{"compound": "polar orthorhombic (Pca21) HfO2 with Ce on 6.25% of the cation sites", "system": "(111) film with εxx = εyy = +1% in the film plane, one quasirandom Hf30Ce2O64 supercell, monodomain, index 1 for the long axis, index 3 for the polarization direction relative to fluorite", "method": "r²SCAN", "remark": "not checked against measurements", "stiffness tensor element c44 [GPa]": 90, "stiffness tensor element c55 [GPa]": 77, "stiffness tensor element c66 [GPa]": 120}
{"compound": "step in which adsorbed MoO(CH3)Cl2 and adsorbed H react to give adsorbed MoOCl2 and adsorbed CH4 on Mo(110)", "method": "r2SCAN+rVV10//rev-vdW-DF2", "remark": "the same calculation in rev-vdW-DF2 missed its lab check; a bond is so stretched that an adsorbate may be little more than its pieces; a lower path, on which other bonds change too, may exist; the barrier may be far too high, as the path may not begin at the reactant's lowest pose; further bonds break past the saddle", "activation energy Ea (reference: reactants adsorbed separately) [eV]": 1.66}
{"compound": "densified glassy SiO2", "system": "one CH4 molecule, guest at the saddle point in one glass model's migration bottleneck, inside a ring with 7 Si and 7 O members, centred 1.84 Å from the nearest atom before gas insertion, tightest contact H to O 1.99 Å", "method": "r2SCAN+rVV10", "remark": "the glass is a bond-switching model", "13th highest harmonic vibrational wavenumber of the guest in the rigid glass [cm⁻¹]": 450, "14th highest harmonic vibrational wavenumber of the guest in the rigid glass [cm⁻¹]": 400}
{"compound": "gas-phase reaction GaMe2(nPr) → GaHMe2 + propene", "method": "ωB97M(2)//PBE0-D3(BJ)", "remark": "not checked against measurements", "298 K reaction enthalpy [kJ/mol]": 104.0}
{"compound": "SiH4 over fluorinated c-Y2O3(111) (bixbyite, 9.3 F per nm²)", "system": "molecular adsorbate, areal density 0.52 nm⁻²", "method": "rev-vdW-DF2//r2SCAN+rVV10", "remark": "not checked against measurements; one of several forms of this termination", "adsorption energy, negative when adsorption is favourable [eV]": -0.16}
{"compound": "organosilicate glass (SiCOH) with two methyl groups to three Si (modelled as Si27C18O45H54)", "system": "one Kr atom, at one cell's lowest site, centred 3.12 Å from the nearest atom of the undisturbed glass, closest contact Kr to H 3.15 Å, at rest", "method": "r2SCAN+rVV10", "remark": "the glass is a bond-switching model", "q_Bader(Kr) [e]": 0.00, "maximum atomic displacement of the glass [angstrom]": 0.04, "strain energy E_strain of the host glass [eV]": 0.00}
{"compound": "wurtzite GaN", "system": "substitutional F impurity at the N site, charge +1, spin 1/2, about Cs symmetry, nucleus: N with 4 Ga at 1.94 to 1.95 Å, 1.95 Å from the atom with the most spin", "method": "PBEsol on HSE06 geometries", "remark": "this charge is never the stable one", "¹⁴N isotropic hyperfine coupling constant [MHz]": 28.0, "nitrogen-14 anisotropic hyperfine parameter (A∥ − a)/2 [MHz]": 2.83, "¹⁴N NQCC [MHz]": -0.20, "atomic spin population (Voronoi partitioning) [electrons]": 0.066}
{"compound": "wurtzite GaN with 50% Sc on the cation sublattice, the Sc atoms filling neighboring basal planes in turn", "system": "zero stress, Ga24Sc24N48 supercell, homogeneous polarization switching via the layered hexagonal phase", "method": "r2SCAN+rVV10", "transition-state cell volume normalized per cation site [Å^3]": 24.50, "c/a (TS)": 1.299, "theoretical bandgap (at the transition state) [eV]": 2.07}
{"compound": "alpha-Al2O3", "system": "substitutional Ru impurity at the Al site, total spin moment of 2 μB in the +1 charge state and 1 μB in the 0 charge state", "method": "HISS", "remark": "such values missed their lab check", "emission linewidth at 0 K for electron capture by the +1 charge state [eV]": 0.75, "emission FWHM at 0 K for hole capture in charge state 0 [eV]": 0.72}
{"compound": "hexagonal titanium boride (TiB2)", "space_group": "P6/mmm", "system": "aluminum impurity atoms dissolved, chemical potentials bounded by the elemental phases or spontaneous vacancy formation, competing compounds not considered", "method": "RPBE on r2SCAN geometries", "remark": "the same calculation in r2SCAN missed its lab check; may not be converged with the cell's size; this route is in doubt", "activation energy for Ti-vacancy-mediated diffusion at equilibrium under Ti-rich conditions, referenced to the most stable site [eV]": 10.50, "activation energy for Ti-vacancy-mediated diffusion at equilibrium under B-rich conditions, referenced to the most stable site [eV]": 7.10}
{"compound": "HfO2 on the In-terminated InAs(001) surface", "system": "O atom (bonded to 2 Hf at 1.95 to 1.96 Å with an angle of 132°; 1.3 Å into the amorphous HfO2 from the interface) in a stack", "method": "PBEsol ΔSCF on HSE06 geometries", "remark": "atoms' shifts narrowly missed their lab check; one small model of the interface", "O 1s BE shift (reference: mean peak position inside the amorphous HfO2 film) [eV]": -0.57, "O 1s BE shift due to initial-state effects, relative to the average BE inside the a-HfO2 layer [eV]": -0.36, "ΔBE(O 1s) from final-state screening (vs. a-HfO2 interior average) [eV]": -0.21}
{"compound": "amorphous InGaZnO4", "system": "Zn atom (bonded to 4 O; 3.77 Å from the defect) at an O vacancy (charge 0; the missing O was bonded to 1 In and 2 Zn; nearest metals Zn at 1.9 Å, In at 1.9 Å, Zn at 2.3 Å, Ga at 2.8 Å and Ga at 3.0 Å)", "method": "r²SCAN", "remark": "such values missed their lab check; a learned potential made the glass", "nuclear quadrupole coupling constant C_Q of ⁶⁷Zn [MHz]": -15.6, "electric field gradient asymmetry parameter": 0.62}
{"compound": "zinc-blende GaAs", "space_group": "F-43m", "system": "P on Ga's site, charge +1, spin 1/2, about C3v symmetry, nucleus: As with 4 Ga at 2.45 to 2.47 Å, 4.0 Å from the atom with the most spin, mean of 3 alike", "method": "r2SCAN on HSE06 geometries", "⁷⁵As nuclear quadrupole coupling constant [MHz]": 13.8, "atomic spin population (Voronoi partitioning) [electrons]": 0.007}
{"compound": "gaseous Zn(NMe2)2", "system": "name: bis(dimethylamido)zinc", "method": "B2GP-PLYP-D3(BJ)//ωB97X-D3(BJ)", "remark": "not checked against measurements", "ionization energy without geometry relaxation [eV]": 7.64, "IP_ad [eV]": 7.36}
{"compound": "gaseous POCl2⁺", "system": "singlet, cation of: dichlorooxophosphorus", "method": "ωB97X-D3(BJ)", "harmonic wavenumber of normal mode 1 of 6 in order of increasing frequency [cm⁻¹]": 235, "harmonic wavenumber of normal mode 2 of 6 in order of increasing frequency [cm⁻¹]": 323, "harmonic wavenumber of normal mode 3 of 6 in order of increasing frequency [cm⁻¹]": 329, "harmonic wavenumber of normal mode 4 of 6 in order of increasing frequency [cm⁻¹]": 576, "harmonic wavenumber of normal mode 5 of 6 in order of increasing frequency [cm⁻¹]": 752, "harmonic wavenumber of normal mode 6 of 6 in order of increasing frequency [cm⁻¹]": 1434}
{"compound": "β-Si3N4(0001) with surface densities of 6.0 nm⁻² for NH2 and 6.0 nm⁻² for NH", "system": "band of the antisymmetric deformation of CH3 bonded to Si (2 modes per cell) at the reacting site after the step N-H* + SiMe2(NMe2)2 → N-SiMe(NMe2)2* + CH4, slab model with a cell area of 1.5 nm²", "method": "GGA-PBEsol", "remark": "not checked against measurements; the product may have lower forms; rough, from few k-points", "IIR per cell (in-plane, x + y) [km/mol]": 3.5}
{"compound": "OSiO* → SiO* + O* on the Si-terminated NiSi2(111) surface", "method": "rev-vdW-DF2", "remark": "not checked against measurements", "ΔEr (each adsorbed species calculated separately) [eV]": 1.39}
{"compound": "dissociation step *W(CH2)(CH3) → *W(CH3) + *CH2 on the (110) facet of W", "method": "harmonic transition-state theory on rev-vdW-DF2", "remark": "this method missed its lab check on barriers", "log10(kf/s⁻¹) at 200 °C": 8.0, "log10(kf/s⁻¹) at 300 °C": 9.2, "log10(kf/s⁻¹) at 400 °C": 10.0, "lg(k_rev/s⁻¹) at 300 °C, site-normalised, unit coverages": 8.1}
{"compound": "In atom occupying an Ta site in amorphous Ta4N5", "system": "averaged over the different sites", "method": "PBEsol on r2SCAN geometries", "remark": "not checked against measurements; a learned potential made the glass", "substitutional defect formation energy (bulk In and bulk Ta reservoirs) [eV]": 3.26}
{"compound": "substrate-free Hf0.5Zr0.5O2 film 8 cation layers thick, cut parallel to the (110) plane of the monoclinic P21/c crystal", "system": "alternating Hf and Zr planes, 2×1 supercell, clean surfaces", "method": "r2SCAN+rVV10", "remark": "not checked against measurements", "surface stress along the 10.54 Å cell edge (tensile positive) [N/m]": -2.57, "diagonal component of the surface stress tensor perpendicular to the 10.54 Å lattice vector (tension taken as positive) [N/m]": 1.61, "magnitude of the surface shear stress along the 10.54 Å cell edge [N/m]": 0.22}
{"compound": "amorphous Al2O3 sandwiched between TaN(001) electrodes with 4.8 additional O atoms/nm²", "system": "Ta atom (bonded to 1 O at 2.02 Å and 5 N at 2.14 to 2.34 Å; bonded to the added O; 4.3 Å into the electrode from the electrode's outer plane) at interstitial O (3.3 Å into the electrode from the electrode's outer plane) in a stack", "method": "r²SCAN", "remark": "one small model of the interface; the stack has a lower, rebuilt form; includes a wider rearrangement of the stack", "Ta Bader charge (ground state) [e]": 1.78}
{"compound": "CH2CCC_ad on the mixed Ni–Si termination of NiSi(111) already covered by Si adatoms at an areal density of 13.0 nm⁻²", "system": "periodic surface cell of 1.16 square nanometres", "method": "rev-vdW-DF2", "remark": "the surface itself rearranges", "net atoms-in-molecules (AIM) charge of the adsorbate [e]": -3.32, "change in surface work function after adsorption [eV]": -0.04, "maximum harmonic vibrational wavenumber of the adsorbate [cm⁻¹]": 2967}
{"compound": "otherwise H-covered Ge(001)-2×1", "system": "band of the antisymmetric Si-H stretch of SiH3 bonded to Ge (4 modes per cell) at the reacting site after the step Si2H6(g) → SiH3* + SiH3* (at the two atoms of one dimer (bare Ge and bare Ge)), 2.6 nm² cell", "method": "rev-vdW-DF2", "remark": "the product may have lower forms", "average length of the stretching bonds [angstrom]": 1.496}
{"compound": "NO adsorbed on fluorinated monoclinic HfO2(001), with 7.6 bridging F per nm²", "system": "coverage 0.95 per nm², intact", "method": "ωB97M-V//r2SCAN+rVV10", "remark": "not checked against measurements; one of several forms of this termination; the surface is metastable, as it has a lower form", "adsorption energy, negative when adsorption is favourable [eV]": -0.51}
{"compound": "unsupported 6-cation-layer (001) slab cleaved from ferroelectric o-HfO2 (Pca21)", "system": "polar c axis, 1×2 cell, 2 OH⁻ on the P+ face, 2 H⁺ on the P− face and 1 Si_Hf per 52 Å², Si in the P+ surface cation layer", "method": "r2SCAN on r2SCAN+rVV10 geometries", "remark": "not checked against measurements; sensitive to the arrangement of H", "ΔE_vac(doped) − ΔE_vac(undoped) with ΔE_vac taken as positive minus negative polar face [eV]": -0.24}
{"compound": "gaseous HfCl2", "system": "name: hafnium dichloride", "method": "binary-encounter-Bethe (BEB) theory on Hartree-Fock orbitals with an ωB97M-V threshold", "remark": "not checked against measurements; Hartree-Fock's electronic state may differ from DFT's", "k_ion (Maxwellian electrons, kBT = 2 eV) [m³/s]": 5.6e-16, "k_ion (Maxwellian electrons, kBT = 3 eV) [m³/s]": 3.6e-15, "k_ion (Maxwellian electrons, kBT = 5 eV) [m³/s]": 2e-14, "k_ion (Maxwellian electrons, kBT = 10 eV) [m³/s]": 8.9e-14}
{"compound": "isolated neutral He–La atom pair", "system": "lowest state found, V(r)/(Z_1Z_2e²/4πε_0r)", "method": "scalar-relativistic r2SCAN", "remark": "not checked against measurements", "screening function φ(0.35 Å)": 0.143, "screening function φ(0.4 Å)": 0.118, "screening function φ(0.45 Å)": 0.0997, "screening function φ(0.5 Å)": 0.0846}
{"compound": "gaseous RhCp(PH3)", "system": "name: (cyclopentadienyl)(phosphine)rhodium", "method": "binary-encounter-Bethe (BEB) theory on Hartree-Fock orbitals with an ωB97M-V threshold", "remark": "not checked against measurements; Hartree-Fock's electronic state may differ from DFT's; a ground state's spin is unsure", "total ionisation cross section σ_ion for 8 eV electrons [Å²]": 0.378, "total ionisation cross section σ_ion for 10 eV electrons [Å²]": 1.25, "total ionisation cross section σ_ion for 12 eV electrons [Å²]": 2.48, "total ionisation cross section σ_ion for 15 eV electrons [Å²]": 4.65, "total ionisation cross section σ_ion for 20 eV electrons [Å²]": 9.18, "total ionisation cross section σ_ion for 30 eV electrons [Å²]": 15.5}
{"compound": "Ba-doped tetragonal (P42/nmc) ZrO2 with Ba on 3.12% of cation sites and compensating vacancies on 1.56% of O sites", "system": "in-plane cell vectors of the polar phase's (111) plane scaled by 0% biaxial strain, own orientation of lowest energy, one special quasi-random Zr31BaO63 cell", "method": "r²SCAN", "remark": "not checked against measurements", "shortest lattice parameter of the pseudocubic cell [angstrom]": 5.123, "intermediate pseudocubic lattice parameter [angstrom]": 5.123, "largest pseudocubic lattice parameter [angstrom]": 5.243}
{"compound": "Si2N2O", "space_group": "Cmc21", "system": "vacancy of Si, net spin 0 μB at charge -2 and 1 μB at charge -3, in a metastable form at charge -3", "method": "HISS", "remark": "a lower electronic state was found; one vibration describes it poorly; such values missed their lab check", "mean number of phonons emitted (Huang–Rhys factor) on relaxing in charge state -2 from the charge -3 geometry": 37, "energy of the effective phonon mode at charge -2, 1D configuration coordinate for the -2/-3 transition [meV]": 81, "mean number of phonons emitted (Huang–Rhys factor) on relaxing in charge state -3 from the charge -2 geometry": 110, "energy of the effective phonon mode at charge -3, 1D configuration coordinate for the -2/-3 transition [meV]": 32}
{"compound": "interstitial Ti inside the layer in free-standing monolayer 2H-MoSe2", "method": "HSE", "remark": "the same atoms are lower as another defect; such sites, shapes and spins missed their lab check", "total spin magnetization for charge state -1 [μ_B]": 1, "nearest-neighbour Ti–Mo distance in charge state -1 [angstrom]": 2.37, "Bader partial charge on the Ti atom, cell charge -1 [e]": 1.46}
{"compound": "yttrium-doped Hf0.5Zr0.5O2, monoclinic P21/c polymorph, 18.8% cation-site substitution, 4.69% of O sites vacant as compensation", "system": "0 GPa, Hf13Zr13Y6O61 quasirandom supercell, single configuration", "method": "r2SCAN+rVV10", "mean qB(Y) [e]": 2.24, "mean qB(Hf) [e]": 2.72, "mean qB(Zr) [e]": 2.66, "mean qB(O) [e]": -1.37}